{"compound": "Ti2W5C3N4", "space_group": "P3m1", "method": "DFT (PBEsol)", "heat of formation [eV atom⁻¹]": -0.61}
{"compound": "Bi₃Sr₄Ba₂O₂", "space_group": "No. 139", "method": "DFT (r2SCAN)", "remark": "doubtful: it includes the strain energy of another functional's geometry", "heat of formation [eV atom⁻¹]": -1.78}
{"compound": "ZrHfCr₂N₄", "space_group": "No. 160", "method": "DFT (r2SCAN)", "remark": "doubtful: it includes the strain energy of another functional's geometry", "heat of formation [eV atom⁻¹]": -1.33}
{"compound": "CrTi₂", "space_group": "No. 139", "method": "hybrid DFT (HSE06)", "remark": "doubtful: it includes the strain energy of another functional's geometry", "heat of formation [eV atom⁻¹]": 0.41}